Compound; Symmetry; Method; Magnetization M [Bohr magnetons per atom]
Sr3SnS4; Pm-3m; r²SCAN; 0.00
Ir2GaGe3; Cm; r²SCAN; 0.00